First-principles data

The etch step (*Si)SiH2Cl → *SiH + SiHCl(g) (SiHCl leaving) on Si(111) capped by a monolayer of H, one on each topmost Si (A = 1.15 nm² per surface cell) was studied in ωB97M-V//r2SCAN+rVV10 (remark: r2SCAN+rVV10 missed its lab check on barriers; the products lie above the transition state; the saddle covers only part of the step), where its reaction barrier equals 1.89 eV and its Ea,overall (largest rise from any state to a later one, incl. desorption) equals 2.28 eV.
Within optB88-vdW//r2SCAN+rVV10, the reaction O-H* + Mo(PhEt)2 → O-Mo(PhEt)(PhEt·H)* (Mo(PhEt)2 = bis(ethylbenzene)molybdenum) on methylated amorphous SiO2 (a model of SiOCH), with 2.8 Si-CH3 and 1.4 OH per nm² (1.45 nm² cell) (remark: r2SCAN+rVV10 missed its lab check on barriers; a lower path may exist; one patch of a glass that a learned potential made; the saddle may be that of another motion; the slab may have a lower form) is found to have an energy barrier with respect to the adsorbed state of 1.35 eV and an ETS relative to the separated reactants of 0.24 eV.
Within r2SCAN+rVV10, the reaction Ge2H6(g) → Ge2H5* + H* (dissociative adsorption) at the two atoms of one dimer (bare Ge and bare Ge) on otherwise H-covered Ge(001)-2×1 (2.56 nm² cell) (remark: this method missed its lab check on barriers) is found to have an activation energy with respect to the adsorbed reactant of 0.54 eV, an ETS relative to separated reactants of 0.00 eV, a reverse reaction barrier of 2.01 eV and an overall barrier height, largest energy difference between any state and a later, higher one of 0.54 eV.
Within RPBE//r2SCAN+rVV10, the reaction N-SiCl3* + H → N-SiCl2* + HCl (ligand's removal by a hydrogen atom; following N-H* + SiCl4 → N-SiCl3* + HCl; the grafted Si is bonded to one NH of the surface) on β-phase Si₃N₄(0001) with surface group densities of 6.0 nm⁻² (NH₂) and 6.0 nm⁻² (NH) (lateral cell area of 1.50 nm²) (remark: not checked against measurements; a lower path may exist) is found to have an activation energy with respect to the adsorbed reactant of 0.34 eV, an ETS relative to separated reactants of 0.44 eV, a reverse barrier from the adsorbed products of 0.61 eV and an Ea,overall incl. desorption (largest energy increase from any state to a later one) of 0.44 eV.
Within RPBE//r2SCAN+rVV10, the reaction Si2H6(g) → Si2H5* + H* (dissociative adsorption) at the two atoms of one dimer (bare Si and bare Si) on clean Si(001)-2×1 with a single Ge atom at the nearest non-bonded equivalent surface site (lateral cell area of 2.36 nm²) (remark: r2SCAN+rVV10 missed its lab check on barriers) is found to have an activation energy with respect to the adsorbed reactant of 0.21 eV, an ETS relative to separated reactants of 0.33 eV, a reverse reaction barrier of 1.90 eV and an overall barrier height, largest energy difference between any state and a later, higher one of 0.33 eV.
The reaction C3H9OSi* + H2 → C3H10OSi + H* at a full inhibitor layer of chlorotrimethylsilane (bound by SiMe3Cl + H* → SiC3H9* + HCl; 2.7 per nm²) on amorphous Al₂O₃ with 7.2 OH/nm² (slab cell with a surface area of 1.11 nm²) was studied in ωB97M-V//r2SCAN+rVV10 (remark: r2SCAN+rVV10 missed its lab check on layers' densities and losses; one patch of a glass that a learned potential made; the slab has a lower form), where its energy barrier with respect to the adsorbed state equals 1.80 eV and its ETS relative to the separated reactants equals 1.73 eV.
The reaction F* + H2 → H* + HF on TiN(111), with a full layer of F in the places of the next N (0.93 nm² cell) was studied in RPBE//r2SCAN+rVV10 (remark: r2SCAN+rVV10 missed its lab check on barriers), where its energy barrier with respect to the adsorbed state equals 2.01 eV and its ETS relative to the separated reactants equals 2.02 eV.